DFT results

r2SCAN meta-GGA predicts that Li$_2$MnOS in I4/mmm has a largest atomic moment of 3.87 μB, a magnetisation of 0.00 T and a lead of parallel spins over the best other order of -113 meV per magnetic atom.
DFT (PBE) gives Rb$_2$YIO$_6$ in Fm$\bar{3}$m a volume of 14.9 Å³/atom.
HSE06 hybrid DFT predicts that BaHfF6 in R-3 has a volume of 15.5 Å³/atom.
r²SCAN0 gives Cs2TlScF6 in Fm-3m a calculated least direct gap of 7.63 eV, a density of 5.11 g/cm³ and an energy above competing phases of -3 meV/atom.
r²SCAN+rVV10 gives (H$_3$O)$_4$K$_3$Li(SO$_4$)$_4$ in Pc a calculated band gap of 5.79 eV.
r2SCAN meta-GGA gives Mg$_2$Ga$_2$O$_5$ in Cm a calculated band gap of 3.42 eV.
r2SCAN meta-GGA predicts that RbAl(SeO$_4$)$_2$ in C2/m has an electronic permittivity by r2SCAN of 2.44.
HSE06 hybrid DFT gives TlCu(CN)2 in P4/mmm a calculated least direct gap of 3.36 eV and a density of 4.01 g/cm³.
r²SCAN+rVV10 predicts that TlBeBr4 in P-3 has a formation energy of -0.90 eV/atom.
r²SCAN+D4 gives Ti5Cl4 in P3m1 a net magnetic moment of 0.04 μB/atom.
DFT (PBE) gives YNiBN in P4/nmm a bulk modulus of 180 GPa.
r²SCAN+rVV10 gives CoO(OH) in Pca21 a formation energy of -1.28 eV/atom.
HSE06 hybrid DFT gives lithium ferrite in R$\bar{3}$m a largest atomic moment of 3.99 μB, a magnetisation of 0.41 T and a lead of parallel spins over the best other order of -251 meV per magnetic atom. As measured, LiFe5O8 (spinel) has a saturation magnetisation of 0.375 T.
r²SCAN+rVV10 predicts that Ba2BiInTe5 in Cmc21 has a formation energy of -1.18 eV/atom.
r²SCAN+rVV10 gives Na3VS4 in P-421c a formation energy of -1.22 eV/atom.
r2SCAN meta-GGA predicts that ScNi$_3$B in Pm$\bar{3}$m has a formation energy of -0.41 eV/atom.